Simulation summary

Q: What does DFT-PBE give for tin germanide (SnGe) [Pmma, No. 51] (+1.5% shear strain between [100] and [010])?
A: The mean nearest-neighbour distance is 2.636 Å, the shortest Sn–X distance (X in the first shell) is 2.692 Å and the longest Sn–X distance (X = first-shell neighbor) is 2.825 Å.